At the HSE06 level, Sc on Zr's site in monoclinic ZrO2 (P21/c) (net spin 2 μB at charge +1 and 1 μB at charge 0, in a metastable form at charge 0) (remark: the same atoms are lower as another defect; such values missed their lab check) shows an effective mode energy in charge state +1, one-dimensional +1/0 configuration coordinate of 31 meV, a reorganisation energy λ for q = 0, starting at the q = +1 equilibrium geometry of 1.15 eV, a mean number of phonons emitted (Huang–Rhys factor) on relaxing in charge state 0 from the charge +1 geometry of 28, an effective mode energy in charge state 0, one-dimensional +1/0 configuration coordinate of 35 meV and a spectral width of the emission at T = 0 K (e⁻ capture, initial q = +1) of 0.47 eV.